Computed values

compound & space group & case & functional & result & measured \\
\hline
Hf4Zr3C2N5 & P1 & neutral Hf antisite on the Zr site (site 2 of 3), 42-atom cell & hybrid DFT (HSE06) & mean density of states in a window of roughly ±0.4 eV centred on EF 0.232 states/eV per atom & - \\
CoPdNi4 & Cm & substitutional Li on the Ni site (site 1 of 4), 1 in 24 & DFT (PBEsol) & mean density of states in a window of roughly ±0.4 eV centred on EF 1.281 states/eV per atom; spin polarization near EF -67.67 %; total magnetic moment per cell 27.63 Bohr magnetons; highest spin moment of any atom 1.847 Bohr magnetons & - \\
VTeSe4 & C2/m & substitutional Sb on the Te site, 1 in 6 & DFT (r2SCAN) & mean density of states in a window of roughly ±0.4 eV centred on EF 0.305 states/eV per atom; spin polarization near EF 40.46 %; total magnetic moment per cell 7.292 Bohr magnetons; highest spin moment of any atom 1.613 Bohr magnetons & - \\
BaPdAg2Ga4 & R-3m & Li substituting for Pd, 1 in 4 & HISS & mean density of states in a window of roughly ±0.4 eV centred on EF 0.307 states/eV per atom & - \\
Ca2Pt3PdZn4 & C222 & substitutional Cu on the Zn site (site 2 of 3), 1 in 12 & DFT (r2SCAN) & mean density of states in a window of roughly ±0.4 eV centred on EF 0.268 states/eV per atom & - \\
UPS & P4/nmm & - & DFT (r2SCAN) & mean density of states in a window of roughly ±0.4 eV centred on EF 0.850 states/eV per atom; spin polarization near EF 80.02 %; highest spin moment of any atom 2.216 Bohr magnetons & ordered moment = 1.6 μB (ZrSiS type, for U) \\
TiSnTaS6 & Cm & - & HSE06+D3(BJ) & mean density of states in a window of roughly ±0.4 eV centred on EF 0.242 states/eV per atom & - \\
YZr4Ru5 & P4/mmm & substitutional Hf on the Y site, 1 in 4 & r2SCAN+D3(BJ) & mean density of states in a window of roughly ±0.4 eV centred on EF 0.271 states/eV per atom & - \\